Calculated properties

Within WC, rhombohedral AlCOY (R-3m, #166) is found to have a theoretical band gap of 0.52 eV.
trigonal ordered Sn0.25Si0.75 (P3m1, #156) (under biaxial strain of +0.75% in the (0001) plane) was studied in B1WC (remark: doubtful), where its theoretical band gap equals 0.71 eV.
Within HSE06 hybrid DFT, trigonal In2Pd2Sc (P-3m1, #164) is found to have a theoretical band gap of 0.00 eV.
Within revPBE0, stannite CdCu2S4Sn (3 GPa) is found to have a theoretical band gap of 1.99 eV. Experiment gives CdCu2S4Sn (stannite, I-42m) at ambient pressure a band gap of 1.24 eV (300 K, direct, average or recommended value).
Within HISS+SOC, monoclinic ordered Ge0.875Si0.125 (Cm, #8) is found to have a theoretical band gap of 1.14 eV.
Within HSE06 hybrid DFT, rhombohedral Ag2Cl6InTl (R-3, #148) is found to have a theoretical band gap of 3.77 eV.
Within HSE06 hybrid DFT, orthorhombic GaLi2 (Cmcm, #63) (uniaxial [010] strain of +2%) is found to have a theoretical band gap of 0.00 eV.
Within HSEsol, hexagonal CrS (P6_3/mmc, #194) (remark: not the ground state) is found to have a theoretical band gap of 0.00 eV.
monoclinic CaIn6MgSc4 (C2/m, #12) was studied in r2SCAN+D3(BJ)-ATM, where its theoretical band gap equals 0.00 eV.
tetragonal CaGeO (P4/nmm, #129) (cell parameters taken from CaGeN) was studied in HSE06 hybrid DFT, where its theoretical band gap equals 0.00 eV.
MnSe2 (P63/mmc) was studied in SCAN (remark: not the ground state), where its theoretical band gap equals 0.00 eV.
orthorhombic Ir2La2Ni (Immm, #71) was studied in SCAN, where its theoretical band gap equals 0.00 eV.